A surface Cu atom (bonded to 9 Cu, and to Si of the adsorbate; level with the adsorbate-free surface's top heavy atom) beside intact adsorbed SiCl3 on Cu(111) (clean surface) (adsorbed at a surface density of 1.14 × 10¹⁴ per cm²) was studied in RPBE ΔSCF on r2SCAN+rVV10 geometries (remark: its lab check passed, but had no case like this), where its core-level Cu 2p3/2 binding energy (from the Fermi level, calibrated to one measured line) equals 933.23 eV and its core-level Cu 2p3/2 binding-energy shift (relative to the substrate's own line) equals 0.42 eV.